DFT results

Within HSE06-D3(BJ)//r2SCAN+rVV10, the ligand transfer O* + NbCl5 → O-NbCl4* + Cl*, which hands Cl to a top Al atom (originally bonded to 3 O) on bare a-Al<sub>2</sub>O<sub>3</sub> (1.11 nm² cell) (remark: not checked against measurements; one patch of a glass that a learned potential made) is found to have a reaction energy referenced to the separated reactants of -2.55 eV.

the reaction Si3H8* → SiH3SiH2* + SiH3* on Ni/Si-terminated NiSi(111) precovered with 6.9 Cl per nm² (1.16 nm² cell) was studied in optB88-vdW//rev-vdW-DF2 (remark: the same calculation in rev-vdW-DF2 missed its lab check on clean surfaces' barriers; it binds differently on the clean surface), where its E<sub>TS</sub>(covered) − E<sub>TS</sub>(clean), both relative to the gas phase equals 1.43 eV.

a supported Bi_4 cluster on SiC(0001) (4H polytype, one terminal H on every top Si site) (lowest form found, unreacted with the surface) was studied in GGA-PBEsol (remark: the same calculation in r2SCAN+rVV10 missed its lab check; rests on an intact structure that is metastable against reacting with the surface), where its energy gain per atom on clustering of isolated adatoms (positive if clustering is favorable) equals 2.37 eV and its binding energy of one atom to the rest of the adsorbed cluster, relative to an isolated adatom (positive if bound) equals 3.99 eV.

Ba replacing Zr in monoclinic zirconium oxide (charge -1, spin 1/2, about C1 symmetry, nucleus: O with 3 Zr at 2.06 to 2.14 Å, 2.7 Å from the atom with the most spin) was studied in DD-PBE0 on HSE06 geometries (remark: this charge is never the stable one), where its ¹⁷O isotropic hyperfine coupling constant equals -4.78 MHz, its axial component of the ¹⁷O hyperfine tensor, (A∥ − A<sub>iso</sub>)/2 equals -3.76 MHz, its ¹⁷O NQCC equals -0.58 MHz and its Voronoi atomic spin population ρ equals 0.021 electrons.

Within RPBE//rev-vdW-DF2, TiBr4 adsorbed on Al-terminated γ-TiAl(110) precovered with 7.3 Br per nm² (1.37 nm² cell) (remark: the same calculation in rev-vdW-DF2 missed its lab check on clean surfaces; the surface itself rearranges; an adsorbed state may be short-lived; the layer has a lower arrangement that the search missed; may include a further rebuilding of the surface; it binds differently on the clean surface) is found to have a ΔΔE_ads vs. clean surface (positive = weaker binding) of 1.80 eV.

The complex formed by Nb replacing Hf and the O vacancy in monoclinic hafnium dioxide (charge -1, spin 1, on the O site with 4 Hf at a mean 2.20 Å, about C1 symmetry) was studied in r2SCAN on HSE06 geometries, where its N↑ − N↓ summed over all Hf atoms equals 0.15 electrons, its N↑ − N↓ summed over all Nb atoms equals 1.43 electrons and its N↑ − N↓ summed over all O atoms equals 0.42 electrons.

The complex formed by F replacing O and the O vacancy in α-quartz silicon dioxide (net spin 0 μB at charge +1 and 1 μB at charge 0) was studied in DD-r2SCAN (remark: such values missed their lab check), where its relaxation energy in charge state +1, from the equilibrium geometry of charge state 0 equals 2.23 eV and its relaxation energy in charge state 0, from the equilibrium geometry of charge state +1 equals 2.60 eV.

the aqueous reaction SnF<sub>3</sub>-NHSn(OH)<sub>3</sub> + F⁻ (Sn–N cleavage, cluster model of an oxidized Sn nitride surface) (3 further explicit waters, etchant at 1 mol/L, a path on which the metal first binds the new group) was studied in LC-ωPBE-D3(BJ)/SMD//B3LYP-D4 (remark: this method missed its lab check; includes the metal's uptake of water; the metal may hold too few waters; forms with a further bridge, which can be much lower, were left out), where its ΔG<sub>RC</sub> relative to isolated reactants (T = 25 °C) equals -157.6 kJ/mol, its ΔG<sub>TS1</sub> relative to the sum of the isolated reactants (Sn–F bond making, T = 25 °C) equals -119.4 kJ/mol, its relative Gibbs energy ΔG of the intermediate (bond uncleaved, incoming non-water group bound to the metal, 25 °C, separated reactants as zero) equals -199.6 kJ/mol, its relative free energy of the second TS (reference: separated reactants), Sn–O bond forming as the Sn–N bond breaks, 25 °C equals -85.3 kJ/mol and its relative free energy of the product complex (PC) at 25 °C, with the sum of the isolated reactants set to zero equals -197.1 kJ/mol.